First-principles data

1. (111) surface of iridium with 25% of its fcc hollows occupied by oxygen in a 2×2 superstructure, surface Ir atom (bonded to 9 Ir, and to I of the adsorbate; 1.2 Å below the adsorbate-free surface's top heavy atom; one of 2 alike) beside reacted SiH2I2 (split into HISi (on Ir and O), OH (with O from the slab, with no bond to the surface) and I (on Ir)), coverage 0.98 per nm²: r2SCAN+rVV10 (remark: other products may be lower) Ir-Ir bond length (min) 2.66 Å, maximum Ir–Ir bond length 2.82 Å, Ir(surface)-I(adsorbate) bond distance 2.73 Å